With HSE06, we obtain for an ultrathin sheet of tin dioxide a computed lowest direct bandgap of 4.957 eV.
With SevenNet-l3i5 (machine-learned potential), we obtain for AlInGa2O6 in R3 a bulk modulus K of 188 GPa.
With PBEsol, we obtain for Pb2AsTaO6 in Pmm2 a lattice parameter a of 4.028 angstrom, a lattice parameter b of 8.200 angstrom, a c lattice constant of 4.330 angstrom, a crystallographic density Dx of 8.896 g/cm^3 and an average nearest-neighbor distance of 2.005 angstrom.
Calculations on AuAg2In2 in Aea2 with PBE (remark: doubtful) yield a DOS near EF (about ±0.2 eV) of 0.377 states/eV per atom.
With r²SCAN, we obtain for SnGeSiN4 in Pm (remark: doubtful) a hole effective mass (harmonic mean over directions) of 1.875 m_0.
With PBEsol, we obtain for Ba2TiOF6 in Cc (-1.5% strain applied along the [010] axis) a distance from Ti to its farthest first-shell neighbor of 2.050 angstrom and an average strain perpendicular to the loading direction of 0.530 %.
Calculations on ordered Ge0.5Si0.5C in P-6m2 with r2SCAN+rVV10 yield an E_form of 0.52 eV per atom.
With PBEsol, we obtain for Rb4KNaAu2O2 in P4/mmm a computed lowest direct bandgap of 0.432 eV.
Calculations on W3Mn in R-3m with LDA yield a volume per atom of 14.3 A^3/atom.
With PBE, we obtain for ScAlAs2 in P3m1 a crystallographic density Dx of 3.508 g/cm^3, an average nearest-neighbor distance of 2.525 angstrom, a lattice parameter a of 4.176 angstrom, a c lattice constant of 6.951 angstrom and a ⟨dNN⟩ (Sc site, 4-fold coordination) of 2.626 angstrom.
Calculations on Li2HOCl in Pnma with PBE yield a computed lowest direct bandgap of 5.222 eV.
With rev-vdW-DF2, we obtain for FeVN2Cl2 in P-6m2 (-2% strain applied along the [1-100] axis) a lattice parameter a of 3.131 angstrom, a c lattice constant of 10.56 angstrom, a crystallographic density Dx of 3.755 g/cm^3, an average nearest-neighbor distance of 2.039 angstrom, a d_min(Fe–first shell) of 2.403 angstrom and a distance from Fe to its farthest first-shell neighbor of 2.415 angstrom.